| Crystal | Symmetry | Case | Functional | Seebeck coefficient α at 300 K for 10¹⁹ cm⁻³ electron doping with relaxation time τ ∝ 1/DOS [uV/K] | Seebeck coefficient at 300 K and a hole concentration of 10¹⁹ cm⁻³ (scattering rate proportional to the DOS) [uV/K] |
|---|---|---|---|---|---|
| Cs4CdGa12Sb6P4 | I-43m | temperature: 300, bands: hse06, doping: 19 | Boltzmann transport with scattering in proportion to the density of states (r2SCAN's bands fitted to HSE06's, with spin-orbit coupling) | -216 | 306 |
| Ba<sub>3</sub>Ge<sub>4</sub>As<sub>6</sub> | C2/m | temperature: 300, bands: hse06, doping: 19 | Boltzmann transport with scattering in proportion to the density of states (r2SCAN's bands fitted to HSE06's, with spin-orbit coupling) | -251 | 201 |
| ZnGaAlGeN<sub>4</sub> | Pc | temperature: 300, bands: hse06, doping: 19 | Boltzmann transport with scattering in proportion to the density of states (r2SCAN's bands fitted to HSE06's, with spin-orbit coupling) | -101 | 349 |
| ordered GeTe<sub>0.75</sub>S<sub>0.25</sub> | R3m | temperature: 300, bands: hse06, doping: 19 | Boltzmann transport with scattering in proportion to the density of states (r2SCAN's bands fitted to HSE06's, with spin-orbit coupling) | -193 | 37 |
| KAg3Sn4Ge3Si3As12 | R3 | temperature: 300, bands: hse06, doping: 19 | Boltzmann transport with scattering in proportion to the density of states (r2SCAN's bands fitted to HSE06's, with spin-orbit coupling) | -118 | 318 |
| lanthanum cobalt tin antimonide LaCo<sub>4</sub>Sn<sub>3</sub>Sb<sub>9</sub> | R3 | temperature: 300, bands: hse06, doping: 19 | Boltzmann transport with scattering in proportion to the density of states (r2SCAN's bands fitted to HSE06's, with spin-orbit coupling) | -265 | 25 |